OH⁻ attack on a Ge(SiH3)2F-SiH3 cluster representing SiGe with Ge–Si bond rupture in aqueous medium, microsolvated by 3 extra waters, 1 mol/L etchant, associative route / ωB97M-V/SMD//B3LYP-D4 (remark: this method missed its lab check; the change with temperature is unreliable; ωB97M-V's barriers for Ge and SiGe are far above those from measured etch rates) / Gibbs energy of activation at 80 °C taken as the largest increase from the reactants or any preceding minimum 126.4 kJ mol⁻¹ / log10(k_Eyring/s⁻¹) per bond at 80 °C with 1 mol/L etchant -5.8
non-crystalline Si4O5N2, one NO molecule, in the bottleneck ring (6 Si, 1 N, 5 O) of one supercell, centered 1.97 Å from the nearest atom of the undistorted network, nearest contact 2.33 Å (N···O) / PBE0-D3(BJ) on r²SCAN+rVV10 geometries (remark: not checked against measurements; a learned potential made the glass; the search can miss sites where the gas takes an electron or reacts) / activation energy of permeability (peak of the lowest-barrier path across the glass, gas-phase reference) 1.47 eV / diffusion activation energy ED (maximum along the most favourable pathway through the glass, measured from the most stable site) 1.74 eV
single F-for-O substitution in an amorphous oxide with cation composition In:Ga:Zn = 5:1:6 / HISS (remark: a learned potential made the glass; not checked against measurements; some sites trap no further electrons; some of its traps are shallow in r2SCAN, and may ionise in a larger cell) / standard deviation over sites of the Fermi level at which charge states +1 and -1 have equal formation energy 0.30 eV
Al-doped tetragonal (P42/nmc) HfO2 with Al on 6.25% of cation sites and compensating vacancies on 1.56% of O sites, +2% biaxial strain relative to the polar phase's (111) plane, lowest-energy orientation for this phase, one Hf30Al2O63 SQS cell / r²SCAN+rVV10 (remark: not checked against measurements; the tetragonal cell is distorted, and is tetragonal only on average) / ⟨ε∞⟩ 4.60
elementary step RuCl(CO)2* + * → RuCl(CO)* + CO* on Al-terminated RuAl(100) / RPBE//rev-vdW-DF2 / forward barrier Ea,fwd, referenced to the adsorbed reactant 1.88 eV
adsorbate-free Ir(111), C atom (bonded to 3 H and N; one of 6 alike) of intact adsorbed HfCp(NMe2)3, adsorption density 0.98 nm⁻² / PBEsol ΔSCF on r²SCAN+rVV10 geometries (remark: not checked against measurements) / shift in carbon 1s binding energy from that of carbon bonded to 3 H and N in cyclopentadienyltris(dimethylamido)hafnium vapour, on adding the work function of the surface without the adsorbate 0.14 eV
gaseous SbH2(NHMe), name: dihydrido(methylamido)antimony / binary-encounter-Bethe (BEB) theory on Hartree-Fock orbitals with an ωB97M-V threshold (remark: not checked against measurements) / Maxwellian electron-impact ionization rate coefficient at Te = 2 eV 5.1e-16 m³/s / Maxwellian electron-impact ionization rate coefficient at Te = 3 eV 3.4e-15 m³/s / Maxwellian electron-impact ionization rate coefficient at Te = 5 eV 1.9e-14 m³/s / Maxwellian electron-impact ionization rate coefficient at Te = 10 eV 8.5e-14 m³/s
boron-doped Hf0.5Zr0.5O2 in the polar Pca2_1 phase, B on 12.5% of cation sites with compensating V_O on 3.12% of O sites, mechanically free, single Hf14Zr14B4O62 SQS, monodomain, long axis as 1, polarization as 3, sign of P taken from the fluorite reference / r²SCAN+rVV10 (remark: not checked against measurements) / second-order elastic constant C11 306 GPa / second-order elastic constant C22 306 GPa / second-order elastic constant C33 350 GPa / second-order elastic constant C23 102 GPa / second-order elastic constant C13 100 GPa / second-order elastic constant C12 102 GPa
zinc-blende Si0.5Ge0.5, C interstitial (C_i), an ordered alloy, charge +1, C2v symmetry, local vibrational mode: the highest of 4 / DFT (r2SCAN) / harmonic vibrational frequency shift on substituting ¹³C for the defect's ¹²C -28.3 cm⁻¹
the CsCl-type RuAl(110) / C11b WSi2(110) junction, listed from the bottom up, matched at 11:8 surface cells, strained by up to 2.1%, each crystal's close-packed rows turned from the last one's by 13° / r²SCAN + Landauer transport (remark: this method missed its lab check on sharp joins of pure metals; an idealized interface; sensitive to the cell, as the crystal has few channels; it has moments that may be an artifact) / areal resistance 9.99 fΩ m² / mean probability of reflection for electrons arriving from the underlying RuAl 94.8 % / average reflection probability of electrons arriving from the overlying WSi2 45.4 % / Landauer G/A 0.07020 ×10¹⁵ S/m²
HF2⁻-mediated Ge–Ge scission of GeH(GeH3)(SiH3)-GeH3 (a cluster representing SiGe) in aqueous medium, 3 additional explicit water molecules, 1 M etchant, direct pathway without adduct formation / r²SCAN-D4/SMD//B3LYP-D4 (remark: this method missed its lab check; the change with temperature is unreliable; ωB97M-V's barriers for Ge and SiGe are far above those from measured etch rates) / log10(k_Eyring/s⁻¹) per bond at 80 °C with 1 mol/L etchant -10.5
Sn interstitial inside the layer of free-standing monolayer 1T-SnS2 / r²SCAN+rVV10 (remark: the same atoms are lower as another defect; such values missed their lab check) / (+1/+2) thermodynamic transition level above the valence band edge 0.86 eV / (+1/+2) thermodynamic transition level below the conduction band edge 1.09 eV / vacuum-referenced (+2/+1) charge transition level -6.25 eV / (0/+1) thermodynamic transition level above the valence band edge 1.35 eV / donor ionization energy (0/+1) 0.61 eV / vacuum-referenced (+1/0) charge transition level -5.77 eV